Simulation summary

compound, case, functional, Wiberg bond order from Ce to the ligand's O, lowest Wiberg bond order from Ce to water, highest Wiberg bond order from Ce to water
[Ce(H2PO2)(H2O)7]²⁺ in aqueous solution, "dodecahedral, doublet, ligand bound by 1 O; ligand, in any protonation state: hypophosphite", ωB97M-V/SMD//B3LYP-D4 with no outer waters, 0.49, 0.28, 0.31